DFT results

Compound & System & Functional & Remark & Bader charge q of the hafnium atom [e] & Combined Bader charge of the ligands [e] & Outward displacement of the Hf atom [Å] & Shortest Hf–surface bond length [Å] & Number of surface bonds retained by the Hf atom \\
\hline
amorphous HfOF2 & top Hf atom (originally bonded to 6 F) carrying 2 H (the surface has 2 F fewer), 1.39 nm² cell & r²SCAN+rVV10 & one site of one small amorphous model & 2.73 & -1.15 & -0.22 & 2.03 & 3 \\
fluorinated (1̄11) surface of monoclinic HfO₂ with 18.3 F atoms per nm² & top Hf atom (originally bonded to 6 F; already out on the surface, 6.3 Å from its lattice site) carrying 1 NMe2 (the surface has 1 F fewer), rebuilt surface, 1.31 nm² simulation cell & r²SCAN+rVV10 & includes a rearrangement of the surface; the surface has many rebuilt forms, and lower ones may exist; the surface is metastable, as it has a lower form & 2.71 & -0.44 & -0.47 & 2.08 & 4 \\